Calculated properties

melt-quenched amorphous Ge41As21Se38 | r2SCAN with HSE06's shift (remark: a learned potential made the glass) | n(1550 nm): 3.597
melt-quenched amorphous Ge28Se49S23 | r2SCAN+rVV10 (remark: a learned potential made the glass) | average Ge Born effective charge Z*: 2.41 e | average S Born effective charge Z*: -1.31 e | average Se Born effective charge Z*: -0.76 e